First-principles data

PBEsol predicts that VAgAl2 (P4/mmm) has an elastic constant C13 of 96.02 GPa, an elastic constant C33 of 173.3 GPa, an elastic constant C44 of 62.11 GPa, a Poisson's ratio (Hill average) of 0.308, a longitudinal speed of sound in a polycrystal of 5.907 km/s and a transverse speed of sound in a polycrystal of 3.112 km/s.

PBEsol gives Ba4SbBiO (I4mm) an elastic constant C13 of 19.82 GPa, an elastic constant C33 of 54.53 GPa, an elastic constant C44 of 15.83 GPa, a Poisson's ratio (Hill average) of 0.263, a longitudinal speed of sound in a polycrystal of 3.170 km/s and a transverse speed of sound in a polycrystal of 1.797 km/s.

rev-vdW-DF2 gives NbPo2H (R3m) an elastic constant C13 of 12.96 GPa, an elastic constant C33 of 44.26 GPa, an elastic constant C44 of 11.06 GPa and a Poisson's ratio (Hill average) of 0.267.

PBEsol gives Ti2Cr2AlC3 (P63/mmc) an elastic constant C13 of 102.0 GPa, an elastic constant C33 of 326.8 GPa, an elastic constant C44 of 141.2 GPa, a largest spin moment on one atom of 0.791 μB and a Poisson's ratio (Hill average) of 0.190.

LDA gives KLiPdCl6 (P312) an elastic constant C13 of 18.94 GPa, an elastic constant C33 of 24.27 GPa, an elastic constant C44 of 11.71 GPa, a Poisson's ratio (Hill average) of 0.349, a longitudinal speed of sound in a polycrystal of 3.449 km/s and a transverse speed of sound in a polycrystal of 1.661 km/s.

PBEsol predicts that Fe13Ir3 (P4/mmm) has an elastic constant C13 of 171.7 GPa, an elastic constant C33 of 288.5 GPa, an elastic constant C44 of 135.4 GPa, a largest spin moment on one atom of 2.636 μB, a Poisson's ratio (Hill average) of 0.296 and a longitudinal speed of sound in a polycrystal of 5.528 km/s.

PBEsol gives Ti4CoPd (P4/mmm) an elastic constant C13 of 138.8 GPa, an elastic constant C33 of 181.4 GPa, an elastic constant C44 of 84.82 GPa, a largest spin moment on one atom of 0.512 μB, a Poisson's ratio (Hill average) of 0.331 and a longitudinal speed of sound in a polycrystal of 5.933 km/s.

PBEsol gives BaMnFeP2 (I-4m2) an elastic constant C13 of 75.18 GPa, an elastic constant C33 of 99.90 GPa, an elastic constant C44 of 58.69 GPa, a largest spin moment on one atom of 0.823 μB, a Poisson's ratio (Hill average) of 0.280 and a longitudinal speed of sound in a polycrystal of 5.140 km/s.

PBEsol gives Ir3Zn (I4/mmm) an elastic constant C13 of 236.3 GPa, an elastic constant C33 of 454.8 GPa, an elastic constant C44 of 176.7 GPa, a Poisson's ratio (Hill average) of 0.303, a longitudinal speed of sound in a polycrystal of 5.064 km/s and a transverse speed of sound in a polycrystal of 2.690 km/s.

PBEsol gives Mn3CdGe2 (P6/mmm) an elastic constant C13 of 90.96 GPa, an elastic constant C33 of 213.1 GPa, an elastic constant C44 of 69.64 GPa, a largest spin moment on one atom of 2.343 μB, a Poisson's ratio (Hill average) of 0.264 and a longitudinal speed of sound in a polycrystal of 5.148 km/s.

PBEsol predicts that CaMgAu2 (P4/mmm) has an elastic constant C13 of 59.08 GPa, an elastic constant C33 of 115.5 GPa, an elastic constant C44 of 35.31 GPa, a Poisson's ratio (Hill average) of 0.321, a longitudinal speed of sound in a polycrystal of 3.428 km/s and a transverse speed of sound in a polycrystal of 1.761 km/s.

PBEsol predicts that BaMnP (P4/nmm) has an elastic constant C13 of 13.88 GPa, an elastic constant C33 of 36.65 GPa, an elastic constant C44 of 3.78 GPa, a largest spin moment on one atom of 1.563 μB and a Poisson's ratio (Hill average) of 0.299.

PBEsol gives MgIrZn (I4mm) an elastic constant C13 of 91.30 GPa, an elastic constant C33 of 121.1 GPa, an elastic constant C44 of 95.79 GPa, a Poisson's ratio (Hill average) of 0.266, a longitudinal speed of sound in a polycrystal of 4.359 km/s and a transverse speed of sound in a polycrystal of 2.462 km/s.

PBEsol predicts that Ti2CuAl3 (P63/mmc) has an elastic constant C13 of 63.92 GPa, an elastic constant C33 of 258.8 GPa, an elastic constant C44 of 87.80 GPa, a largest spin moment on one atom of 0.259 μB, a Poisson's ratio (Hill average) of 0.200 and a longitudinal speed of sound in a polycrystal of 7.495 km/s.

PBEsol gives WNi12Zn3 (P4/mmm) an elastic constant C13 of 177.9 GPa, an elastic constant C33 of 277.0 GPa, an elastic constant C44 of 135.5 GPa, a largest spin moment on one atom of 0.409 μB and a Poisson's ratio (Hill average) of 0.309.

PBEsol predicts that Sc2HfIn (P4/mmm) has an elastic constant C13 of 69.84 GPa, an elastic constant C33 of 100.5 GPa, an elastic constant C44 of 80.01 GPa, a Poisson's ratio (Hill average) of 0.255, a longitudinal speed of sound in a polycrystal of 4.448 km/s and a transverse speed of sound in a polycrystal of 2.551 km/s.

HSE06 gives CrPdAg2 (P4/mmm) an elastic constant C13 of 84.94 GPa, an elastic constant C33 of 136.7 GPa, an elastic constant C44 of 58.72 GPa, a largest spin moment on one atom of 4.159 μB, a Poisson's ratio (Hill average) of 0.327 and a longitudinal speed of sound in a polycrystal of 4.098 km/s.

PBEsol predicts that TaTi2O6 (P-31m) has an elastic constant C13 of 181.1 GPa, an elastic constant C33 of 329.3 GPa, an elastic constant C44 of 117.4 GPa, a largest spin moment on one atom of 0.169 μB, a Poisson's ratio (Hill average) of 0.306 and a longitudinal speed of sound in a polycrystal of 7.749 km/s.

PBEsol predicts that PdCuSn2 (P-3m1) has an elastic constant C13 of 80.60 GPa, an elastic constant C33 of 170.9 GPa, an elastic constant C44 of 62.82 GPa, a Poisson's ratio (Hill average) of 0.352, a longitudinal speed of sound in a polycrystal of 4.142 km/s and a transverse speed of sound in a polycrystal of 1.980 km/s.

PBEsol gives LiBrF4 (I-4) an elastic constant C13 of 6.60 GPa, an elastic constant C33 of 7.97 GPa, an elastic constant C44 of 3.11 GPa and a Poisson's ratio (Hill average) of 0.280.

PBEsol gives InAl4PSb4 (I-4) an elastic constant C13 of 43.13 GPa, an elastic constant C33 of 84.23 GPa, an elastic constant C44 of 38.02 GPa, a Poisson's ratio (Hill average) of 0.278, a Vickers hardness (empirical estimate) of 4.462 GPa and a longitudinal speed of sound in a polycrystal of 4.685 km/s.

PBEsol gives Mn2Fe5Ni7 (P4/mmm) an elastic constant C13 of 155.6 GPa, an elastic constant C33 of 353.2 GPa, an elastic constant C44 of 152.9 GPa, a largest spin moment on one atom of 2.554 μB and a Poisson's ratio (Hill average) of 0.271.

PBEsol predicts that GdZnSn2 (P4/nmm) has an elastic constant C13 of 46.19 GPa, an elastic constant C33 of 92.70 GPa, an elastic constant C44 of 40.32 GPa, a largest spin moment on one atom of 7.017 μB, a Poisson's ratio (Hill average) of 0.256 and a longitudinal speed of sound in a polycrystal of 3.773 km/s.

PBEsol predicts that In2Al3P5 (R3m) has an elastic constant C13 of 43.21 GPa, an elastic constant C33 of 149.9 GPa, an elastic constant C44 of 34.20 GPa, a Poisson's ratio (Hill average) of 0.284, a Vickers hardness (empirical estimate) of 5.925 GPa and a longitudinal speed of sound in a polycrystal of 6.133 km/s.